## diamond cubic Si (space group Fd-3m), S on Si's site next to a vacancy of Si, charge -1, spin 1/2, about Cs symmetry, nucleus: Si with 4 Si at 2.36 to 2.38 Å, 6.24 Å from the atom with the most spin, mean of 2 alike
r2SCAN on HSE06 geometries results
remark: sensitive to the k-mesh
local spin population from Voronoi analysis: 0.016 electrons

## β-Si₃N₄, Fe interstitial (Feᵢ), charge -2, spin 1, about Cs symmetry, nucleus: Fe with 4 Si at 2.29 to 2.42 Å and 3 N at 2.37 to 2.45 Å, part of the defect and with the most spin
r2SCAN on HSE06 geometries results
local spin population from Voronoi analysis: 2.260 electrons

## 4H-SiC, carbon divacancy (Va(C)–Va(C)), 4H polytype, charge -1, spin 1/2, on the quasi-cubic site of C and the quasi-cubic site of C, about C1 symmetry, nucleus: Si with 3 C at 1.87 to 1.93 Å, 3.12 Å from the atom with the most spin
PBEsol on HSE06 geometries results
local spin population from Voronoi analysis: 0.096 electrons

## zinc blende SiGe, vacant Si site (Va(Si)), an ordered alloy, charge -2, spin 1, about C3v symmetry, nucleus: Si with 4 Ge at 2.40 to 2.44 Å, 2.44 Å from the atom with the most spin, mean of 6 alike
PBEsol on HSE06 geometries results
remark: the ground state is unsure
local spin population from Voronoi analysis: 0.052 electrons

## monoclinic HfO₂, N interstitial (Nᵢ), charge +2, spin 1/2, about C1 symmetry, nucleus: Hf with 7 O at 2.02 to 2.24 Å and 1 N at 2.59 Å, 2.59 Å from the atom with the most spin
DD-PBE0 on HSE06 geometries results
local spin population from Voronoi analysis: 0.001 electrons

## alpha-quartz SiO2 (space group P3221), interstitial C, charge +1, spin 1/2, about C1 symmetry, nucleus: Si with 3 O at 1.58 Å and 1 C at 1.97 Å, 2.69 Å from the atom with the most spin
DD-PBE0 on HSE06 geometries results
remark: a lower, rearranged state exists
local spin population from Voronoi analysis: 0.097 electrons